DFT results

| Compound | Symmetry | Case | Theory | Remark | Result | lab value |
|---|---|---|---|---|---|---|
| B2 ScCu | - | - | optB86b-vdW | - | mean density of states in a window of roughly ±0.2 eV centred on EF 0.697 states/eV per atom; mean magnitude of the group velocity on the Fermi surface 4.781 10⁵ m/s | - |
| HfTaS2Se2 | P2/m | - | PBE+D3(BJ) | - | lattice constant a 5.949 Å; b 3.505 Å; c lattice constant 6.085 Å; mass per unit volume 7.613 g cm⁻³; average nearest-neighbor distance 2.529 Å; interaxial angle β in the conventional cell 91.19 ° | - |
| In3Al2GaN6(010) | Cm | d_slab = 10.0 Å | DFT-PBEsol | - | average nearest-neighbor distance 1.926 Å; slab thickness between the outermost nuclei 8.718 Å; closest atom–atom distance 1.811 Å | - |
| WMo3 | P4/mmm | neutral hydrogen interstitial defect, 32-atom supercell, W-rich conditions | PET-OMat-S (machine-learned potential) | - | E_f 0.53 eV | - |
| Pd | Fm-3m | - | optB88-vdW | - | calculated E_gap 0.00 eV | band gap 0 eV (a metal, no gap) |
| wurtzite GaN | - | neutral vacancy on the nitrogen sublattice, supercell size: 36 atoms | DFT (r2SCAN) | doubtful: the moment doesn't fit the electron count, so bands are partly filled on this k-mesh | total magnetic moment per cell 0.556 μB; maximum site-projected spin moment 0.053 μB | - |
| MnFe | P4/mmm | - | WC | doubtful | mean density of states in a window of roughly ±0.2 eV centred on EF 1.483 states/eV per atom; mean magnitude of the group velocity on the Fermi surface 3.224 10⁵ m/s | - |
| Co2Ir2C | P4/mmm | - | PET-OMat-S (machine-learned potential) | - | E_f 0.38 eV/atom | - |